First-principles data

Compound, Space group, Case, Theory, Result
LaMgHg, No. 189, -, r2SCAN+rVV10, energy of formation -0.49 eV/atom
LiIrAl2, No. 225, (221)-oriented surface, r²SCAN, surface energy 1.46 J/m2
FeSi8As7S8, No. 1, (01-1)-oriented surface, r2SCAN+rVV10, surface energy 0.16 J/m2
Ba2AlSi, No. 38, (001)-oriented surface, r²SCAN, surface energy 0.29 J/m2